Calculated properties

At the vdW-DF3-opt1 level, the (11-20) surface of HfTaVC2 (R3m) (9.3 Å film) (remark: doubtful: it includes the strain energy of another functional's geometry) shows a surface energy σ of 3.36 J m-2.
At the DFT-r2SCAN level, the (100) facet of Cu2 Gd1 Ge2 (I4/mmm, No. 139) (film thickness 4.0 Å) (remark: doubtful: it includes the strain energy of another functional's geometry) shows a surface energy σ of 1.42 J m-2.
According to MEAM (force field), the (110) surface of Pd3Ni2 (C2/c) (8.2 Å film) has a surface energy σ of 1.63 J m-2.
According to DFT-HSE06, the (110) surface of Mg2Y3Ag (P4/mmm) (5.2 Å film) (remark: doubtful: it includes the strain energy of another functional's geometry) has a surface energy σ of 1.02 J m-2.
According to DFT-r2SCAN, the (10-10) facet of Cr4 Mo3 V2 (P-3m1, No. 164) (film thickness 14.5 Å) has a surface energy σ of 3.37 J m-2.
At the PET-OMAD-S (machine-learned potential) level, the (001) facet of Al1 O4 W1 (P21/c, No. 14) (film thickness 10.0 Å) shows a surface energy σ of 1.49 J m-2.
At the MS-B86bl level, the (11-20) facet of Au2 In1 Sb1 (P-6m2, No. 187) (film thickness 6.5 Å) (remark: doubtful: it includes the strain energy of another functional's geometry) shows a surface energy σ of 0.64 J m-2.
According to DFT-r2SCAN, the (11-20) surface of Co3Zn (R-3m) (5.0 Å film) has a surface energy σ of 2.11 J m-2.